Calculated properties

Task: estimate the HSE06+D3(BJ) result for the (11-20) surface of Ga3Al2P5 (R3m) (3.9 Å film).
Answer: electron affinity (EA) 3.5 eV